v2-sregTM gives AuSnBi [F-43m] a near-Fermi-level density of states (DOS, window half-width ≈ 0.4 eV) of 0.401 states/eV per atom.